Calculated properties

amorphous SiO2 with 4.1 OH groups/nm², intact adsorbed BCl3, surface coverage 0.69 nm⁻²; r²SCAN on r²SCAN+rVV10 geometries (remark: one small patch, and a learned potential made the glass; the surface is metastable, as it has a lower form); shift of the vacuum level by the adsorbate (relative to the adsorbate-free surface): 0.59 eV
adsorbed MoO2Br2 on Mo(110) with preadsorbed O at 10.7 atoms/nm², supercell area of 1.12 nm²; r²SCAN+rVV10//rev-vdW-DF2 (remark: the same calculation in rev-vdW-DF2 missed its lab check on clean surfaces; the layer rearranges into a higher form than its reference, and a lower one may exist; it may split as it lands; the layer has a lower arrangement that the search missed); adsorption energy (negative if bound): -3.47 eV; change in adsorption energy from the clean surface (positive if weaker): 2.58 eV
C-type Sc2O3, oxygen monovacancy complexed with interstitial hydrogen (V(O)–H(i)), lowest-energy configuration for each charge state; r2SCAN (remark: not checked against measurements); lowest principal value of the elastic dipole (positive if it expands the crystal) (charge -1, Fermi level at the valence band top): 1.6 eV; middle principal value of the elastic dipole (positive if it expands the crystal) (charge -1, Fermi level at the valence band top): 2.7 eV; highest principal value of the elastic dipole (positive if it expands the crystal) (charge -1, Fermi level at the valence band top): 5.5 eV
gaseous TiCpF2, name: (cyclopentadienyl)difluorotitanium; ωB97M-V//ωB97X-D3(BJ) (remark: not checked against measurements); vertical ionization energy: 7.98 eV; adiabatic ionization energy: 7.84 eV
atomic O adsorbed on bare β-Si3N4(0001), coverage 0.67 per nm²; RPBE-D3//r²SCAN+rVV10 (remark: not checked against measurements; the surface is metastable, as it has a lower form; a bond of the surface opens); adsorption energy (negative if bound): -4.16 eV; adsorption energy (against half a free O2 molecule): -1.26 eV
4H-SiC [P63mc, No. 186], gallium substituting for carbon (GaC), substitutional site 2b, coordination number 4 with Si ligands, mean bond length at the site 1.88 Å; DD-RSH-CAM (remark: this method missed its lab check); transition level above valence band (+2/+1): 0.78 eV; transition level below conduction band (+2/+1): 2.56 eV; transition level above valence band (+1/0): 1.38 eV; transition level below conduction band (+1/0): 1.96 eV; transition level above valence band (0/-1): 1.83 eV; transition level below conduction band (0/-1): 1.50 eV [experiment: SiC (4H, P63mc): defect level above the valence band = 0.3 eV (for Ga, acceptor), defect level above the valence band = 0.27 eV (for Ga, acceptor)]
pair of neutral N and Ne atoms in vacuum, lowest electronic state found, classical scattering, repulsive part of the potential, N projectile on a stationary Ne target, lab-frame energy; scalar-relativistic r²SCAN (remark: not checked against measurements); nuclear stopping cross section (at 169 eV): 117 eV Å²; nuclear stopping cross section (at 508 eV): 188 eV Å²; nuclear stopping cross section (at 1694 eV): 264 eV Å²; nuclear stopping cross section (at 5082 eV): 274 eV Å²
wurtzite MgO with 3 Be for Mg in 16 formula units, SQS, no configurational averaging, zero stress, space group: P1; r²SCAN+rVV10 (remark: not checked against measurements; the wurtzite cell's phonons weren't tested); shortest lattice constant: 3.358 Å; middle lattice constant: 3.370 Å; longest lattice constant: 4.236 Å; volume per formula unit: 20.60 Å³; largest displacement from an ideal site: 0.57 Å